Calculated properties

C12H13ClN2O3 (P2_1, no. 4)
functional: r²SCAN+rVV10
mean Bader atomic volume of carbon: 9.2 Å^3
mean Bader atomic volume of hydrogen: 6.8 Å^3
mean Bader atomic volume of oxygen: 14.8 Å^3
mean Bader atomic volume of nitrogen: 11.3 Å^3
mean Bader atomic volume of chlorine: 28.6 Å^3

BaGa2MgRu (P4/mmm, no. 123), 99Ru nuclear gamma resonance (NGR) spectrum
functional: DFT (r2SCAN)
ruthenium isomer shift referenced to metallic ruthenium: -0.27 mm/s
Mössbauer quadrupole coupling of ruthenium: 0.14 mm/s
principal component of the electric field gradient at the ruthenium site: 1.82 ×10²¹ V/m²
η of the EFG at Ru: 0.00

Ag3AsSe3 (C2/c, no. 15)
functional: DFT (r2SCAN)
electron density-of-states effective mass: 2.9 mₑ
effective density of states at the conduction band edge at 300 K: 1.2e+20 cm^-3
spacing of the two lowest CBs: 0.10 eV
m_h: 1.1 mₑ
DOS effective mass m*_DOS (holes): 1.9 mₑ
N_v at 300 K: 6.3e+19 cm^-3

Fe2O12Se4Sr (P2/m, no. 10)
functional: hybrid DFT (HSE06)
theoretical electronic band gap: 3.48 eV

B3H12La (Fm-3c, no. 226)
functional: DFT (r2SCAN)
number of electrons in occupied 5d states per La atom: 1.4
centre of gravity of the occupied La 5d states with respect to the top of the valence band: -1.85 eV
number of electrons in occupied 4f states per La atom: 0.2
centre of gravity of the occupied La 4f states with respect to the top of the valence band: -0.52 eV
number of electrons in occupied 2p states per B atom: 2.7
centre of gravity of the occupied B 2p states with respect to the top of the valence band: -0.88 eV

CuSiYb (P6_3/mmc, no. 194)
functional: DFT (r2SCAN)
average Bader charge of Yb: 1.52 e
average Bader charge of Cu: -0.62 e
average Bader charge of Si: -0.90 e

Li4Y3SbSe8 (R-3m), 121Sb Mössbauer spectrum
functional: DFT (r2SCAN)
chemical isomer shift of antimony with respect to InSb: -8.35 mm/s
Mössbauer quadrupole coupling of antimony: 0.83 mm/s
principal component of the electric field gradient at the antimony site: -1.90 ×10²¹ V/m²
η of the EFG at Sb: 0.00

AgSrY2 (P4mm, no. 99)
functional: DFT (r2SCAN)
Sr atomic magnetic moment μ(Sr): 0.08 Bohr magnetons

CrCoPt2 (I4/mmm)
functional: DFT (r2SCAN)
total magnetic moment per atom: 0.00 μB per atom

Au2PdY (Pmmn, no. 59)
functional: DFT (r2SCAN)
principal component of the electric field gradient at the yttrium site: 3.64 ×10²¹ V/m²
η of the EFG at Y: 0.26
principal component of the electric field gradient at the palladium site: 15.0 ×10²¹ V/m²
η of the EFG at Pd: 0.21
Pd NQCC (absolute value): 240 MHz
highest Pd NQR frequency: 71.4 MHz

O5Sc2Se (P2_1/c, no. 14)
functional: DFT (r2SCAN)
principal component of the electric field gradient at the selenium site: -36.3 ×10²¹ V/m²
η of the EFG at Se: 0.12

Au6Mn (P4/mmm, no. 123)
functional: DFT (r2SCAN)
average volume per atom: 18.6 Å³ per atom

Al2CO (Pna21)
functional: DFT (r2SCAN)
G-modulus: 92.3 GPa
elastic modulus (E): 233 GPa
Poisson ratio: 0.26
density ρ: 3.06 g/cm³
bulk modulus (K): 164 GPa
elastic anisotropy (universal index): 0.08
lab value: Al2CO (wurtzite, P63mc): density = 3.09 g/cm³ (X-ray density)

PdGeF6 (R-3)
functional: DFT (r2SCAN)
total magnetic moment per atom: 0.00 μB per atom

Gd10Si8O3 (P6/mmm)
functional: DFT (r2SCAN)
average Bader charge of Gd: 1.53 e
average Bader charge of Si: -1.38 e
average Bader charge of O: -1.42 e

Ca2Te2O7 (Cm)
functional: DFT (r2SCAN)
average volume per atom: 14.5 Å³ per atom

Tb2S3 (terbium(III) sulfide) (Pnma, no. 62)
functional: r²SCAN shifted to the HSE06 gap
n_a(589 nm): 2.93
refractive index along the b axis at 589 nm: 2.92
c-axis refractive index at 589 nm: 3.03

C28H20Cl8N4O10 (P-1)
functional: r²SCAN+rVV10
ΔH_f: -0.15 eV/atom

AgHf (P4/nmm, no. 129)
functional: DFT (r2SCAN)
Ag–Ag nearest-neighbor distance: 2.85 angstrom
distance between the nearest hafnium and silver atoms: 2.91 angstrom

Cu2FePt2 (C2/m, no. 12)
functional: DFT (r2SCAN)
principal component of the electric field gradient at the iron site: 3.95 ×10²¹ V/m²
η of the EFG at Fe: 0.20
principal component of the electric field gradient at the copper site: 1.31 ×10²¹ V/m²
η of the EFG at Cu: 0.83
Cu NQCC (absolute value): 6.97 MHz
highest Cu NQR frequency: 3.87 MHz

CoNi2Ti3 (P4/mmm, no. 123)
functional: DFT (r2SCAN)
L* value: 72
CIELAB a* (+ red, − green): -1
color parameter b*: -8
C*_ab: 8

Cl11Hg5K (C2/m, no. 12)
functional: r²SCAN+rVV10
electron effective mass at 2° from c*: 0.29 mₑ
effective mass of electrons along the crystallographic b axis: 0.66 mₑ
electron effective mass at 2° from the a axis: 0.76 mₑ

Ba4InNbO8 (Cmmm, no. 65)
functional: DFT (r2SCAN)
r2SCAN E_g w/o SOC: 3.62 eV

ordered LiTa0.5Nb0.5IrAl (P-4m2, no. 115)
functional: DFT (r2SCAN)
mean Bader atomic volume of lithium: 3.0 Å^3
mean Bader atomic volume of tantalum: 15.2 Å^3
mean Bader atomic volume of niobium: 14.8 Å^3
mean Bader atomic volume of iridium: 32.0 Å^3
mean Bader atomic volume of aluminum: 7.7 Å^3